The (110) surface of KTl2Bi [Fm-3m] (11.5 Å film) was studied in revPBE, where its mean density of states in a window of roughly ±0.2 eV centred on EF equals 0.251 states/eV per atom.

The (001) surface plane of SnTe2 [Pa-3, no. 205] (film thickness 11.2 Å) was studied in DFT (LDA), where its mean density of states in a window of roughly ±0.2 eV centred on EF equals 0.358 states/eV per atom.

The (11-20) surface plane of RuIr [P-6m2, no. 187] (film thickness 8.1 Å) was studied in DFT (LDA), where its mean density of states in a window of roughly ±0.2 eV centred on EF equals 1.531 states/eV per atom.

Within RPBE, the (010) surface plane of PtPdSi2 [Pmn21, no. 31] (film thickness 16.7 Å) is found to have a mean density of states in a window of roughly ±0.2 eV centred on EF of 0.368 states/eV per atom.

Ti2Mo3 [C2/m] was studied in DFT-PBE, where its mean density of states in a window of roughly ±0.2 eV centred on EF equals 1.022 states/eV per atom.

Within DFT (LDA), the (001) surface plane of rock salt NbC [Fm-3m, no. 225] (film thickness 6.7 Å) is found to have a mean density of states in a window of roughly ±0.2 eV centred on EF of 0.424 states/eV per atom.

Within DFT-PBEsol, the (11-20) surface of TaNbCN [R3m] (9.4 Å film) is found to have a mean density of states in a window of roughly ±0.2 eV centred on EF of 0.453 states/eV per atom.

The (11-20) surface of CuZn [R-3m] (7.8 Å film) was studied in DFT-PBE, where its mean density of states in a window of roughly ±0.2 eV centred on EF equals 0.282 states/eV per atom.

The (101) surface plane of PtGe4 [P4/nbm, no. 125] (film thickness 3.8 Å) was studied in DFT-PBE, where its mean density of states in a window of roughly ±0.2 eV centred on EF equals 0.286 states/eV per atom.

Within DFT-r2SCAN, a (101)-oriented film of BaMn2P2 (around 11 angstroms thick, outermost phosphorus swapped out for arsenic) is found to have a mean density of states in a window of roughly ±0.2 eV centred on EF of 0.501 states/eV per atom, a spin polarization around the Fermi energy of -6.36 % and a maximum local spin moment of 3.123 μ_B.

The (100) surface plane of Mo3Ag2 [C2/m, no. 12] (film thickness 6.8 Å) was studied in DFT-PBEsol, where its mean density of states in a window of roughly ±0.2 eV centred on EF equals 1.072 states/eV per atom.

Within DFT (LDA), a freestanding sheet of Ta4SeS [P4mm, no. 99] (1L) is found to have a mean density of states in a window of roughly ±0.2 eV centred on EF of 0.635 states/eV per atom.